First-principles data

[AM05] AgTlGeH₆ [P312]: formation enthalpy = 0.42 eV per atom
[r2SCAN-L] Ti6CSb2 [P-62m] (remark: doubtful: it includes the strain energy of another functional's geometry): formation enthalpy = -0.47 eV per atom
[r2SCAN] CaAg₂In [Fm3̄m]: formation enthalpy = -0.31 eV per atom
[HSE06] NiAuBi₃ [P2₁/m]: formation enthalpy = -0.04 eV per atom
[optB88-vdW] AgInAu₂ [Pmm2] (remark: doubtful: it includes the strain energy of another functional's geometry): formation enthalpy = -0.07 eV per atom
[LDA] CsKLi₂Se₂ [P4mm]: formation enthalpy = -1.36 eV per atom
[HSE06] Cs2AuH5 [I4mm]: formation enthalpy = -0.16 eV per atom
[HSE06] CaNiCuSi [P6₃mc] (remark: doubtful: it includes the strain energy of another functional's geometry): formation enthalpy = -0.43 eV per atom
[LAK] BeCd₃Se₄ [I4̄2m] (remark: doubtful: it includes the strain energy of another functional's geometry): formation enthalpy = -0.80 eV per atom
[PBEsol] Ta3Pd2 [I4/mmm]: formation enthalpy = -0.31 eV per atom
[SCAN] Zr2Te [P-3m1] (remark: doubtful: it includes the strain energy of another functional's geometry): formation enthalpy = -0.51 eV per atom
[LDA] ScCu₂Sn₃ [P6/mmm] (remark: doubtful: it includes the strain energy of another functional's geometry): formation enthalpy = 0.13 eV per atom
[rVV10] Nb2S5 [P21/m]: formation enthalpy = -0.88 eV per atom
[PBEsol] ScLa₂ [I4/mmm]: formation enthalpy = 0.06 eV per atom
[HSE06] ScZrW₄ [F4̄3m]: formation enthalpy = -0.01 eV per atom
[r2SCAN] CdGaAlSTe₃ [P1]: formation enthalpy = -0.63 eV per atom
[TM] Ti₄N [Pm3̄m]: formation enthalpy = -0.79 eV per atom
[MS-B86bl] LuAg₂GaS₄ [I4̄]: formation enthalpy = -0.76 eV per atom
[optB88-vdW] FrPtCl₆ [R3̄m] (remark: doubtful: it includes the strain energy of another functional's geometry): formation enthalpy = -0.98 eV per atom
[SevenNet-0 (machine-learned potential)] WPdNi₄ [F4̄3m]: formation enthalpy = -0.09 eV per atom
[WC] AgNi₂Cu₃ [P6/mmm] (remark: doubtful: it includes the strain energy of another functional's geometry): formation enthalpy = 0.23 eV per atom
[PET-OMat-S+D3(BJ) (machine-learned potential)] ZnHg₃S₃Te [Pmn2₁]: formation enthalpy = -0.30 eV per atom
[RPA@r2SCAN] AlVO4 [F-43m]: formation enthalpy = -2.68 eV per atom
[r2SCAN+rVV10] Sc₃GaO [Pm3̄m]: formation enthalpy = -1.70 eV per atom